Computed values

r²SCAN predicts that AlGa3P2As2 (Cm) (pressurized to 3 GPa) has a cell volume per atom of 21 Å³ per atom.
PET-MAD-S 1.6+D3(BJ) (machine-learned potential) gives Ca5MgTe5S (Cm) ((100)-plane biaxial strain: +1.5%, cell clamped out of plane) a strain energy E_s of 4.004 meV per atom and a mean biaxial stress (tension positive) of 1.429 GPa.
GGA-PBEsol predicts that Li3NpSe4 (Fmmm) has a total magnetic moment per atom of 0.2 μ_B/atom.
DFT-LDA gives C15 NbCo2 (Fd-3m) (-3.6% uniaxial strain along [111]) (remark: doubtful: the average over energy may be far from the value at the Fermi level itself, and can even change the other way) a near-Fermi-level density of states (DOS, window half-width ≈ 0.2 eV) of 1.566 states/eV per atom.
GGA-PBEsol gives Mn3Co2Ni7 (Pmmm) (pressurized to 4 GPa) a calculated band gap of 0.0 eV.
DFT-LDA gives TaNiAgAl (F-43m) a cell volume per atom of 14 Å³ per atom.
GGA-PBEsol gives AgHg5Cu (I4mm) a heat of formation of 0.1 eV atom⁻¹.
r²SCAN predicts that Al3N2As (I-4m2) ((001) in-plane biaxial strain of -1.5%) has a cell volume per atom of 14 Å³ per atom.
SevenNet-0 (machine-learned potential) predicts that La2NiAuGe4 (Amm2) has a heat of formation of -0.8 eV atom⁻¹.
HISS gives CoPtCu6 (P-6m2) (constrained to the CoPtNi6 lattice) a total magnetic moment per atom of 0.2 μ_B/atom.
evGW@r²SCAN predicts that Cs2NiTeO6 (P-3m1) (pressurized to 16 GPa) has a calculated band gap of 4.9 eV.
r²SCAN gives Sr5Ag (P4/mmm) ((100) in-plane biaxial strain of -2%) a cell volume per atom of 45 Å³ per atom.
SevenNet-l3i5 (machine-learned potential) gives ZrTa2SnSe8 (P2/m) (remark: doubtful: it includes the strain energy of another functional's geometry) a heat of formation of -0.8 eV atom⁻¹.
DFT-LDA predicts that CGa4Cl6O (R3m) has an electron effective mass of 1.06 m_e.
HSE gives BaPb (P63/mmc) (remark: doubtful) a near-Fermi-level density of states (DOS, window half-width ≈ 0.2 eV) of 0.780 states/eV per atom and a Fermi velocity averaged over the Fermi surface of 6.660 10⁵ m/s.
r²SCAN gives CaIr2In7 (I4/mmm) an elastic constant C33 of 99.36 GPa, an elastic constant C44 of 31.04 GPa, a Poisson's ratio (Voigt–Reuss–Hill average) of 0.321, a longitudinal wave velocity of the polycrystalline aggregate of 3.633 km s⁻¹, a transverse wave speed c_T in a polycrystalline solid of 1.865 km s⁻¹ and a Debye characteristic temperature from elastic data of 219.3 K.
PET-MAD-S 1.6 (machine-learned potential) gives Sc3NiZn2 (P-3m1) (pressurized to 6 GPa) a cell volume per atom of 16 Å³ per atom.
r²SCAN predicts that tetragonal tungsten bronze K2LaNb5O15 (P4/mbm) ((001) in-plane biaxial strain of -2.4%) has a cell volume per atom of 13 Å³ per atom.
r²SCAN+rVV10 gives Lu2Co3NiSi4 (Ibam) (Ibam configuration, 25% heteroatomic pairs) (remark: doubtful: it includes the strain energy of another functional's geometry) a ΔE relative to the C222 configuration of -5.292 meV per atom.
GGA-PBEsol gives CaLa2RhO6 (R-3) a spin polarization P close to the Fermi level of -84.34 % and a largest local magnetic moment (spin contribution) of 0.539 Bohr magnetons.
HSE gives kravtsovite (PdAg2S) (remark: doubtful: it includes the strain energy of another functional's geometry) a heat of formation of -0.3 eV atom⁻¹.
GGA-PBEsol predicts that Mn2Fe3Al4 (P-3m1) (pressurized to 12 GPa) has an a of 3.990 Å, a c-axis lattice parameter of 7.265 Å, a theoretical density of 6.389 g/cc, a mean NN distance of 2.347 Å, a shortest Al–neighbor distance in the first coordination shell of 2.369 Å and a first-shell Al bond distance (max.) of 2.826 Å.
r²SCAN gives GdYO4 (C2/m) (C2/m configuration, 64% heteroatomic pairs) (remark: doubtful) an electron effective mass of 2.11 m_e.
DFT-LDA gives Cd2Zn4S2TeSe3 (Cm) (+1% [001] uniaxial strain) a calculated smallest valence-to-conduction band gap at the same k-point of 0.626 eV.